Computed values

When Ag8Al7CrO16 [P-3m1] is calculated with r²SCANh, the net moment is 0.00 μB per atom.